Crystal	Symmetry	Case	Theory	Remark	Result
VMn3Sn2C2	P3m1	-	PBEsol	-	electronic density of states near the Fermi level (within about 0.2 eV) 0.612 states/eV per atom; electron spin polarization in an energy window around E_F -34.13 %; Hill shear modulus 80.55 GPa; polycrystalline Young's modulus (Hill) 207.7 GPa; single-crystal elastic constant C11 273.1 GPa; single-crystal elastic constant C12 119.4 GPa
YPb2	Cmcm	+1.5% (100) biaxial strain	HSEsol+SOC	doubtful	electronic density of states near the Fermi level (within about 0.2 eV) 0.464 states/eV per atom